Simulation summary

transition-state theory on ωB97M-V//r2SCAN+rVV10 predicts that the reaction [C2H3O2]* + MoOF4 → F* + [C2H3O2]MoOF3 at a full inhibitor layer of acetic acid (bound by AcOH + OH* → C2H3O2* + H2O; 3.4 per nm²) on amorphous SiO$_{2}$ surface with an OH density of 4.1 nm⁻² (10 Pa gas pressure, 1.45 nm² cell) (remark: not checked against measurements; from a constrained structure, not a true saddle; one patch of a glass that a learned potential made; the slab has a lower form; with estimated vibrations) has a log10 of the net rate per site in s⁻¹ at 250 °C, ignoring competing reactions of 3.0, a log10 of the net rate per site in s⁻¹ at 400 °C, ignoring competing reactions of 2.2 and a log10 of the net rate per site in s⁻¹ at 550 °C, ignoring competing reactions of 1.7.